Calculated properties

We ran r2SCAN+rVV10 on Cmcm YGe(001) on Fm-3m NaCl(100) and found that its shortest distance across is 2.81 Å and its interface dipole is 1.22 eV. We ran r2SCAN+rVV10 on rhombohedral AlF3(0001) covered by trigonal MgCl2(0001) and found that its work of separation is 0.124 J/m², its shortest distance across is 2.99 Å and its interface dipole is -0.0218 eV. We ran r2SCAN on V3Cr [R-3m] and found that its bulk modulus is 149 GPa. We ran r2SCAN+rVV10 on cubic Ge(100) covered by orthorhombic SrSnO3(010) and found that its work of separation is 1.48 J/m², its shortest distance across is 1.84 Å and its interface dipole is -0.537 eV. We ran r2SCAN+rVV10 on Y2HTe [P63mc, #186] (remark: the magnetic order is undecided) and found that its largest atomic moment is 0.08 μB, its magnetisation is 0.08 T and its size of the spin polarisation at Fermi level is 65 %. We ran r2SCAN+rVV10 on cubic HfN(100) covered by L12-ordered CuAu3(100) and found that its work of separation is 2.52 J/m², its shortest distance across is 2.75 Å and its contact potential is 2.90 eV. When cubic LaN(100) on cubic KMnF3(100) is calculated with r2SCAN+rVV10 with HSE06 band edges, the valence offset (film less substrate) is 1.70 eV and the conduction offset (film less substrate) is -2.74 eV. When Tl on BeTe(110) is calculated with r2SCAN with HSE06 band edges (remark: this method failed a lab check: a barrier's change between two contacts on one III–V crystal; this method failed a lab check: a barrier's change between two nitrides or other such compounds on Si or Ge), the electron barrier is 2.32 eV and the hole barrier is 0.0926 eV. We ran r2SCAN+rVV10 with HSE06 band edges on a tetragonal MnIr(110)/tetragonal Ba2HfS4(110) Schottky contact (remark: this method failed a lab check: a barrier's change between two metals on one substrate) and found that its electron barrier is -0.324 eV and its hole barrier is 1.95 eV. We ran r2SCAN+rVV10 with HSE06 band edges on α-CaF2(111) on monoclinic LuNbO4(010) and found that its valence offset (film less substrate) is -1.94 eV and its conduction offset (film less substrate) is 2.35 eV. We ran r2SCAN+rVV10 with HSE06 band edges on orthorhombic LaGaO3(100) on orthorhombic perovskite BaTiO3(010) and found that its valence offset (film less substrate) is -0.208 eV and its conduction offset (film less substrate) is 1.78 eV. When P6222 NbGe2(10-10) on Fd-3m Ge(110) is calculated with r2SCAN+rVV10 (remark: this method failed a lab check: work of separation), the work of separation is 2.09 J/m². We ran r2SCAN on LaBN2 [P-1] and found that its formation energy is -1.56 eV/atom. We ran r2SCAN+rVV10 on β-TeO3(01-12) covered by orthorhombic AlGaN2(010) [wurtzite (10-10)], coincidence cell 2 and found that its work of separation is 1.78 J/m², its shortest distance across is 1.81 Å and its interface dipole is -3.32 eV. When t-ZrO2(001) covered by hexagonal Pt2B(0001) is calculated with r2SCAN+rVV10 (remark: this method failed a lab check: work of separation), the work of separation is 1.50 J/m². We ran r2SCAN+rVV10 with HSE06 band edges on NaCl-type LiI(100) on cubic SrZrO3(100), coincidence cell 3 and found that its valence offset (film less substrate) is 1.01 eV and its conduction offset (film less substrate) is 1.12 eV. When 1L BiOCl contacted by Sc(0001) is calculated with r2SCAN+rVV10 with HSE06 band edges (remark: the sheet didn't stay whole; this method failed a lab check: a barrier's change between two contacts, against spectra), the hole barrier is 3.35 eV. We ran HSE06 + SOC on the junction between Ge0.75Si0.25 and Ge0.1875Si0.8125, strained to Si0.75Ge0.25 (001) and found that its electron barrier from the first layer into the second is -0.284 eV, its hole barrier from the first layer into the second is 0.563 eV, its theoretical first layer's gap is 0.728 eV and its theoretical second layer's gap is 1.01 eV. When rhombohedral CdCN2(01-12) covered by rhombohedral CaCN2(01-12) is calculated with r2SCAN+rVV10, the work of separation is 1.19 J/m², the shortest distance across is 2.37 Å and the interface dipole is -0.436 eV. When tetragonal SrWO4(001) on orthorhombic SrBi2Ta2O9(100) is calculated with r2SCAN+rVV10 with HSE06 band edges, the valence offset (film less substrate) is -0.610 eV and the conduction offset (film less substrate) is 1.60 eV. When Pmmn Cu3Sn(100) on F-43m AlSb(110) is calculated with r2SCAN+rVV10 (remark: this method failed a lab check: work of separation), the work of separation is 1.19 J/m². When a HfSeS/HfSe2 van der Waals heterostructure is calculated with r2SCAN+rVV10, the binding energy is 13.6 meV/Å², the spacing is 3.39 Å and the interface dipole is -0.00537 eV. When the junction between KTaO3 and Ca0.5Ba0.5TiO3, strained to SrTiO3 (001) is calculated with a dielectric-dependent hybrid + SOC (remark: this method failed a lab check: barrier for electrons), the electron barrier from the first layer into the second is -0.0281 eV. We ran r2SCAN+rVV10 with HSE06 band edges on monolayer TiS3 on TiSe2 (remark: this method failed a lab check: a barrier's change between two contacts, against spectra) and found that its electron barrier is 0.739 eV and its hole barrier is 0.377 eV. We ran r2SCAN on ZnIn2SnN4 [Pmn21, #31] and found that its volume is 14.5 Å³/atom. We ran r2SCAN+rVV10 with HSE06 band edges on cubic Ar(100) on orthorhombic Sr2Sn(100) and found that its valence offset (film less substrate) is -9.06 eV and its conduction offset (film less substrate) is 0.821 eV. We ran a dielectric-dependent hybrid + SOC on the junction between β-Al0.5In0.25Ga1.25O3 and β-Ga1.5Al0.5O3, strained to β-In0.25Ga1.75O3 (010) (remark: this method failed a lab check: barrier for holes) and found that its hole barrier from the first layer into the second is -0.0109 eV. When bixbyite Tm2O3(110) on cubic Si(110) is calculated with r2SCAN+rVV10 with HSE06 band edges (remark: 4f levels left out), the valence offset (film less substrate) is -3.84 eV and the conduction offset (film less substrate) is 0.690 eV. We ran r2SCAN+rVV10 with HSE06 band edges on cubic BaF2(111) on monoclinic HfSe3(001) and found that its valence offset (film less substrate) is -3.50 eV and its conduction offset (film less substrate) is 4.51 eV. We ran r2SCAN+rVV10 on P4/mmm MnGa(001) on Pnma CaTiO3(010) and found that its shortest distance across is 1.94 Å. We ran r2SCAN+rVV10 with HSE06 band edges on cubic LiCl(100) on rhombohedral AgScO2(01-12) and found that its valence offset (film less substrate) is -1.74 eV and its conduction offset (film less substrate) is 2.64 eV. When cubic VFeSb(110) covered by cubic LaPb3(110) is calculated with r2SCAN+rVV10 (remark: this method failed a lab check: work of separation), the work of separation is 1.87 J/m².